With r2SCAN, we obtain for Nb2SiP3 [P-4m2] a cell volume per atom of 15.1 Å^3/atom.
Calculations on Fe2Pr3Sb6 [P2/c] with r2SCAN yield a cell volume per atom of 26.7 Å^3/atom.
With r2SCAN, we obtain for Ga5ZnNi6 [P6/mmm] a cell volume per atom of 13.9 Å^3/atom.
Calculations on Pt5CrSi [P4/mmm] with r2SCAN yield a cell volume per atom of 15.1 Å^3/atom.
Calculations on Al24Ge5TcO48 [P2/m] with r2SCAN yield a cell volume per atom of 10.0 Å^3/atom.
Calculations on ordered Ga0.25Al0.75P [Pmn21] with r2SCAN+rVV10 yield a cell volume per atom of 20.3 Å^3/atom.
With r2SCAN, we obtain for GaNiPt2 [I4/mmm] a cell volume per atom of 13.8 Å^3/atom.
With r2SCAN, we obtain for AuNa3O3 [P42/mnm] a cell volume per atom of 14.1 Å^3/atom.
Calculations on VNiO3 [P-1] with r2SCAN yield a cell volume per atom of 9.7 Å^3/atom.
Calculations on Rh2HoP2 [P4/nmm] with r2SCAN yield a cell volume per atom of 15.8 Å^3/atom.
Calculations on Mg31SnO32 [Pm-3m] with r2SCAN yield a cell volume per atom of 9.5 Å^3/atom.
With r2SCANh, we obtain for Sr2CdGe3P6O24 [Cm] a cell volume per atom of 12.0 Å^3/atom.
Calculations on Sn22GdSbO48 [Cm] with r2SCAN yield a cell volume per atom of 12.2 Å^3/atom.
Calculations on Na3La4AgTe8 [R-3m] (no spin) with r2SCAN+rVV10 yield a cell volume per atom of 33.4 Å^3/atom.
Calculations on ScNbO4 [I-4m2] with r2SCAN yield a cell volume per atom of 13.2 Å^3/atom.
With r2SCAN+rVV10, we obtain for ZnBe2SeS2 [Cmc21] a cell volume per atom of 16.7 Å^3/atom.